DFT results

| Formula | Space group | Method | Result |
|---|---|---|---|
| cubic LaYPt₄ | #216 | r²SCAN | n(Pt 5d) per atom summed over filled states 8.9; Pt 5d-band center vs. E_F (occupied states) -3.60 eV |
| monoclinic SrGe₂F₆ | #12 | r2SCAN+rVV10 | n(Ge 4s) per atom summed over filled states 1.6; mean energy of the filled germanium 4s states measured from the valence band edge -3.98 eV; n(Ge 4p) per atom summed over filled states 1.0; mean energy of the filled germanium 4p states measured from the valence band edge -3.54 eV; n(F 2p) per atom summed over filled states 5.6; mean energy of the filled fluorine 2p states measured from the valence band edge -4.19 eV |
| NpCu2Ge2 | I4/mmm | r²SCAN | n(Np 6d) per atom summed over filled states 2.5; Np 6d-band center vs. E_F (occupied states) -3.21 eV; n(Np 5f) per atom summed over filled states 4.1; Np 5f-band center vs. E_F (occupied states) -0.99 eV; n(Cu 3d) per atom summed over filled states 9.7; Cu 3d-band center vs. E_F (occupied states) -3.57 eV |
| monoclinic C₁₄H₁₁Cl₂N | #4 | r2SCAN+rVV10 | n(Cl 3p) per atom summed over filled states 5.1; mean energy of the filled chlorine 3p states measured from the valence band edge -3.76 eV |
| monoclinic La₄RhIrAu₂ | #10 | r²SCAN | n(La 5d) per atom summed over filled states 2.1; La 5d-band center vs. E_F (occupied states) -2.42 eV; n(La 4f) per atom summed over filled states 0.2; La 4f-band center vs. E_F (occupied states) -2.15 eV; n(Rh 4d) per atom summed over filled states 8.4; Rh 4d-band center vs. E_F (occupied states) -2.37 eV |
| orthorhombic Ac₂Ag₂In | #65 | r²SCAN | n(Ac 6d) per atom summed over filled states 2.2; Ac 6d-band center vs. E_F (occupied states) -2.20 eV; n(Ac 5f) per atom summed over filled states 0.3; Ac 5f-band center vs. E_F (occupied states) -2.19 eV; n(Ag 4d) per atom summed over filled states 9.7; Ag 4d-band center vs. E_F (occupied states) -5.25 eV |
| C14H8S4 | Cc | r2SCAN+rVV10 | n(C 2p) per atom summed over filled states 3.1; n(H 1s) per atom summed over filled states 0.7; mean energy of the filled hydrogen 1s states measured from the valence band edge -7.12 eV; n(S 3p) per atom summed over filled states 3.9; mean energy of the filled sulfur 3p states measured from the valence band edge -4.79 eV |
| tetragonal La₇Bi₂SbN₂ | #139 | r2SCAN+rVV10 | n(Bi 6p) per atom summed over filled states 3.8; Bi 6p-band center vs. E_F (occupied states) -2.54 eV; n(Sb 5s) per atom summed over filled states 1.5; Sb 5s-band center vs. E_F (occupied states) -9.63 eV; n(Sb 5p) per atom summed over filled states 3.5; Sb 5p-band center vs. E_F (occupied states) -3.00 eV |
| monoclinic Cs₃RbAu₂Sb₂ | #6 | r2SCAN+rVV10 | n(Cs 5p) per atom summed over filled states 6.0; mean energy of the filled cesium 5p states measured from the valence band edge -9.83 eV; n(Rb 4p) per atom summed over filled states 6.0; mean energy of the filled rubidium 4p states measured from the valence band edge -12.38 eV; n(Au 5d) per atom summed over filled states 9.8; mean energy of the filled gold 5d states measured from the valence band edge -3.78 eV |
| BiScSbO6 | P-31c | r²SCAN | n(Bi 6s) per atom summed over filled states 1.5; Bi 6s-band center vs. E_F (occupied states) -8.71 eV; n(Bi 6p) per atom summed over filled states 1.2; Bi 6p-band center vs. E_F (occupied states) -4.54 eV; n(Sc 3d) per atom summed over filled states 1.1; Sc 3d-band center vs. E_F (occupied states) -3.26 eV |
| KTlIrF6 | P-31c | r²SCAN | n(K 3p) per atom summed over filled states 6.0; mean energy of the filled potassium 3p states measured from the valence band edge -12.26 eV; n(Tl 6s) per atom summed over filled states 1.9; mean energy of the filled thallium 6s states measured from the valence band edge -3.13 eV; n(Tl 6p) per atom summed over filled states 0.3; mean energy of the filled thallium 6p states measured from the valence band edge -4.64 eV |
| tetragonal Fr₂HF | #141 | r2SCAN+rVV10 | n(H 1s) per atom summed over filled states 1.6; mean energy of the filled hydrogen 1s states measured from the valence band edge -0.67 eV; n(F 2p) per atom summed over filled states 5.8; mean energy of the filled fluorine 2p states measured from the valence band edge -3.42 eV |
| orthorhombic Sc₂Pt₃Ge₂ | #55 | r²SCAN | n(Ge 4p) per atom summed over filled states 3.1; Ge 4p-band center vs. E_F (occupied states) -4.32 eV |
| tetragonal Y₄Rh₃Ga₁₆ | #123 | r²SCAN | n(Ga 4p) per atom summed over filled states 2.0; Ga 4p-band center vs. E_F (occupied states) -3.49 eV |
| rhombohedral La₄Ge₃S₁₂ | #161 | r²SCAN | n(La 5d) per atom summed over filled states 1.6; n(La 4f) per atom summed over filled states 0.2; mean energy of the filled lanthanum 4f states measured from the valence band edge -1.42 eV; n(Ge 4s) per atom summed over filled states 1.2; mean energy of the filled germanium 4s states measured from the valence band edge -9.82 eV; n(Ge 4p) per atom summed over filled states 2.2 |
| orthorhombic TiNb₁₂In₃ | #47 | r²SCAN | n(In 5p) per atom summed over filled states 2.3; In 5p-band center vs. E_F (occupied states) -2.53 eV |
| tetragonal Sr₄InS₅ | #79 | r2SCAN+rVV10 | n(In 5s) per atom summed over filled states 1.4; In 5s-band center vs. E_F (occupied states) -4.23 eV; n(In 5p) per atom summed over filled states 1.4; n(S 3p) per atom summed over filled states 5.2; S 3p-band center vs. E_F (occupied states) -2.76 eV |
| LaScB12 | P4/mmm | r²SCAN | n(B 2p) per atom summed over filled states 2.5; B 2p-band center vs. E_F (occupied states) -5.89 eV |
| orthorhombic Sc₃MoC₄ | #71 | r²SCAN | n(Sc 3d) per atom summed over filled states 1.8; Sc 3d-band center vs. E_F (occupied states) -2.67 eV; n(Mo 4d) per atom summed over filled states 5.1; Mo 4d-band center vs. E_F (occupied states) -2.48 eV; n(C 2p) per atom summed over filled states 3.3; C 2p-band center vs. E_F (occupied states) -4.34 eV |
| monoclinic Y₂PtZn₂ | #12 | r²SCAN | n(Y 4d) per atom summed over filled states 2.3; Y 4d-band center vs. E_F (occupied states) -2.15 eV; n(Pt 5d) per atom summed over filled states 9.1; Pt 5d-band center vs. E_F (occupied states) -3.65 eV; n(Zn 3d) per atom summed over filled states 9.9; Zn 3d-band center vs. E_F (occupied states) -7.38 eV |
| monoclinic Cu₂Au₈Zn | #12 | r²SCAN | n(Cu 3d) per atom summed over filled states 9.8; Cu 3d-band center vs. E_F (occupied states) -2.39 eV; n(Au 5d) per atom summed over filled states 9.8; Au 5d-band center vs. E_F (occupied states) -4.57 eV; n(Zn 3d) per atom summed over filled states 10; Zn 3d-band center vs. E_F (occupied states) -7.75 eV |
| orthorhombic Sc₂Pt₅Au | #55 | r²SCAN | n(Sc 3d) per atom summed over filled states 1.8; Sc 3d-band center vs. E_F (occupied states) -3.10 eV; n(Pt 5d) per atom summed over filled states 9.0; Pt 5d-band center vs. E_F (occupied states) -3.22 eV; n(Au 5d) per atom summed over filled states 9.6; Au 5d-band center vs. E_F (occupied states) -4.86 eV |
| rhombohedral KScS₂ | #166 | r²SCAN | n(K 3p) per atom summed over filled states 6.0; mean energy of the filled potassium 3p states measured from the valence band edge -13.23 eV; n(Sc 3d) per atom summed over filled states 1.6; n(S 3p) per atom summed over filled states 5.0; mean energy of the filled sulfur 3p states measured from the valence band edge -1.83 eV |
| BaPd2H4 | I41/a | r²SCAN | n(Ba 5p) per atom summed over filled states 6.0; Ba 5p-band center vs. E_F (occupied states) -14.31 eV; n(Pd 4d) per atom summed over filled states 9.3; Pd 4d-band center vs. E_F (occupied states) -3.26 eV; n(H 1s) per atom summed over filled states 1.2; H 1s-band center vs. E_F (occupied states) -5.82 eV |
| orthorhombic CsMgInF₆ | #74 | r²SCAN | n(F 2p) per atom summed over filled states 5.7; mean energy of the filled fluorine 2p states measured from the valence band edge -1.59 eV |
| CaLa3In2 | Pmma | r²SCAN | n(In 5p) per atom summed over filled states 2.4; In 5p-band center vs. E_F (occupied states) -1.12 eV |
| KMgNiAtO6 | P312 | r2SCAN+U | n(K 3p) per atom summed over filled states 6.0; mean energy of the filled potassium 3p states measured from the valence band edge -11.67 eV; n(Ni 3d) per atom summed over filled states 8.2; mean energy of the filled nickel 3d states measured from the valence band edge -2.36 eV; n(At 6p) per atom summed over filled states 1.6; mean energy of the filled astatine 6p states measured from the valence band edge -5.67 eV |
| monoclinic Cs₂SnSe₃ | #12 | r2SCAN+rVV10 | n(Cs 5p) per atom summed over filled states 6.0; mean energy of the filled cesium 5p states measured from the valence band edge -7.60 eV; n(Sn 5s) per atom summed over filled states 1.2; mean energy of the filled tin 5s states measured from the valence band edge -7.47 eV; n(Sn 5p) per atom summed over filled states 2.1; n(Se 4p) per atom summed over filled states 4.8 |
| orthorhombic MgAu₆Zn₅ | #71 | r²SCAN | n(Au 5d) per atom summed over filled states 9.8; Au 5d-band center vs. E_F (occupied states) -5.15 eV; n(Zn 3d) per atom summed over filled states 10; Zn 3d-band center vs. E_F (occupied states) -7.91 eV |
| hexagonal Ta₄ZnGeC₂ | #187 | r²SCAN | n(Ta 5d) per atom summed over filled states 4.0; Ta 5d-band center vs. E_F (occupied states) -3.52 eV; n(Zn 3d) per atom summed over filled states 9.9; Zn 3d-band center vs. E_F (occupied states) -7.05 eV; n(Ge 4s) per atom summed over filled states 1.3; Ge 4s-band center vs. E_F (occupied states) -9.43 eV |
| monoclinic BaPt₂As₂ | #11 | r²SCAN | n(As 4p) per atom summed over filled states 3.7; As 4p-band center vs. E_F (occupied states) -3.93 eV |
| orthorhombic TmNiGe | #62 | r²SCAN | n(Ge 4p) per atom summed over filled states 3.2; Ge 4p-band center vs. E_F (occupied states) -2.99 eV |